Calculated properties

Q: What does r²SCAN give for monoclinic Sn$_{3}$PdMg (C2/m)?
A: The formation enthalpy is -0.20 eV atom⁻¹.

Task: estimate the r²SCAN+rVV10 result for hexagonal SrC$_{18}$ (P$\bar{6}$2m).
Answer: formation enthalpy -0.03 eV atom⁻¹

Q: What does r²SCAN give for monoclinic Au$_{2}$Sr$_{4}$Ba$_{3}$ (C2/m)?
A: The formation enthalpy is -0.36 eV atom⁻¹.

Q: What does r²SCAN give for tetragonal AlZnTiSc (I$\bar{4}$m2)?
A: The formation enthalpy is -0.36 eV atom⁻¹.

Q: What does r²SCAN give for rhombohedral RhTi$_{2}$C (R$\bar{3}$m)?
A: The formation enthalpy is -0.80 eV atom⁻¹.

Task: estimate the r²SCAN+rVV10 result for rhombohedral Ba$_{8}$PN$_{3}$I$_{4}$ (R$\bar{3}$m).
Answer: formation enthalpy -1.37 eV atom⁻¹

Task: estimate the r²SCAN+rVV10 result for C7H5KO5S (P-1).
Answer: formation enthalpy -0.69 eV atom⁻¹

Q: What does r²SCAN give for tetragonal In$_{2}$Rh$_{3}$Zr (P4/mmm)?
A: The formation enthalpy is -0.68 eV atom⁻¹.

Q: What does r²SCAN give for orthorhombic FePaSi$_{2}$ (Pnma)?
A: The formation enthalpy is -0.55 eV atom⁻¹.

Q: What does r²SCAN+U+rVV10 give for monoclinic MnSr$_{2}$KBr$_{8}$ (P2/m)?
A: The formation enthalpy is -1.75 eV atom⁻¹.

Task: estimate the r²SCAN result for hexagonal Zn$_{6}$La$_{2}$Si$_{3}$ (P$\bar{6}$2m).
Answer: formation enthalpy -0.48 eV atom⁻¹

Q: What does r²SCAN+rVV10 give for orthorhombic ZnSr$_{2}$Te$_{3}$ (Pnma)?
A: The formation enthalpy is -1.47 eV atom⁻¹.

Q: What does r²SCAN give for orthorhombic Ag$_{3}$Pt$_{2}$Pd$_{3}$ (Immm)?
A: The formation enthalpy is -0.03 eV atom⁻¹.

Task: estimate the r²SCAN result for LaAuIn3 (I4mm).
Answer: formation enthalpy -0.62 eV atom⁻¹

Task: estimate the r²SCAN result for monoclinic PdCuY$_{2}$O$_{6}$ (P2$_{1}$/c).
Answer: formation enthalpy -2.27 eV atom⁻¹

Q: What does r²SCAN give for Rb3K3ZnF8 (R-3m)?
A: The formation enthalpy is -2.85 eV atom⁻¹.

Task: estimate the r²SCAN result for NiCuSb (F-43m).
Answer: formation enthalpy -0.10 eV atom⁻¹

Q: What does r²SCAN give for rhombohedral ordered Hf$_{0.5}$Zr$_{0.5}$Cu$_{3}$ (R$\bar{3}$)?
A: The formation enthalpy is -0.10 eV atom⁻¹.

Task: estimate the r²SCAN result for monoclinic OsAlCa$_{2}$O$_{6}$ (P2$_{1}$/c).
Answer: formation enthalpy -2.63 eV atom⁻¹

Q: What does r²SCAN give for tetragonal SnInPd$_{5}$ (P4/mmm)?
A: The formation enthalpy is -0.49 eV atom⁻¹.

Task: estimate the r²SCAN result for orthorhombic Cu$_{5}$Pd$_{6}$Se (Immm).
Answer: formation enthalpy -0.13 eV atom⁻¹

Q: What does r²SCAN+rVV10 give for trigonal Dy$_{2}$GeBr$_{2}$ (P$\bar{3}$m1)?
A: The formation enthalpy is -1.69 eV atom⁻¹.

Task: estimate the r²SCAN+U result for CuFe(PO4)2 (P1).
Answer: formation enthalpy -1.87 eV atom⁻¹

Task: estimate the r²SCAN result for orthorhombic AuNi$_{3}$Zr$_{8}$ (C222).
Answer: formation enthalpy -0.33 eV atom⁻¹

Task: estimate the r²SCAN+rVV10 result for monoclinic Cd$_{6}$Ba$_{11}$Sb$_{12}$ (C2/m).
Answer: formation enthalpy -1.04 eV atom⁻¹

Task: estimate the r²SCAN+rVV10 result for monoclinic SnUNa$_{2}$Te$_{4}$ (P2/m).
Answer: formation enthalpy -0.90 eV atom⁻¹

Task: estimate the r²SCAN result for tetragonal AlRuY$_{2}$C (P4/mmm).
Answer: formation enthalpy -0.45 eV atom⁻¹

Q: What does r²SCAN give for Cu3Al (R-3m)?
A: The formation enthalpy is -0.11 eV atom⁻¹.
Experiment gives Cu3Al (phase not stated) a formation enthalpy of -16.8 kcal/mol (298 K).

Task: estimate the r²SCAN+rVV10 result for C15H9BrN6O8 (P-1).
Answer: formation enthalpy -0.05 eV atom⁻¹

Task: estimate the r²SCAN result for Ca2MgIrO6 (P21/c).
Answer: formation enthalpy -2.32 eV atom⁻¹

Task: estimate the r²SCAN result for tetragonal Ir$_{2}$V$_{5}$Ta (P$\bar{4}$m2).
Answer: formation enthalpy -0.53 eV atom⁻¹

Q: What does r²SCAN give for orthorhombic PtNiGe$_{2}$ (Pmn2$_{1}$)?
A: The formation enthalpy is -0.35 eV atom⁻¹.